Calculations on thermal ALD of HfSi on Si-terminated HfSi(210) (axes b < c < a) from Hf(CH3O)(MeCp)2(CH3), then Si2Cl6, then H2 (doses: 10 Pa for 2 s then 100 Pa for 10 s then 100 Pa for 10 s, with 5 s purges) with a mean-field microkinetic model on optB88-vdW//rev-vdW-DF2 (worse than guessing on published processes) (remark: this model missed its lab check; the model has no sink for the precursor's carbon, so any that stays limits growth; some by-products' volatility is assumed; no growth of HfSi, with solid C favoured; that may be false, as this functional puts deposition too far uphill) yield a net number of Hf atoms deposited per unit area per cycle at 100 °C of 0.00 atoms/nm² and a net number of Si atoms deposited per unit area per cycle at 100 °C of -0.0085 atoms/nm².

With a mean-field microkinetic model on RPBE//rev-vdW-DF2 (worse than guessing on published processes), we obtain for the thermal ALD cycle HfBr4 → purge → NH3 → purge → H2 → purge for HfN on the Hf/N-terminated (100) surface of HfN (doses: 10 Pa for 2 s then 100 Pa for 10 s then 100 Pa for 10 s, with 5 s purges) (remark: this model missed its lab check; the model lacks some of a nitride's states, so a lack of growth may be false; no growth of HfN; that may be false, as this functional puts deposition too far uphill) a net number of Hf atoms deposited per unit area per cycle at 100 °C of 0.00 atoms/nm², a net number of N atoms deposited per unit area per cycle at 100 °C of 0.00 atoms/nm², a net number of Hf atoms deposited per unit area per cycle at 200 °C of 0.00 atoms/nm², a net number of N atoms deposited per unit area per cycle at 200 °C of 0.00 atoms/nm², a net number of Hf atoms deposited per unit area per cycle at 300 °C of 0.022 atoms/nm² and a net number of N atoms deposited per unit area per cycle at 300 °C of 0.029 atoms/nm².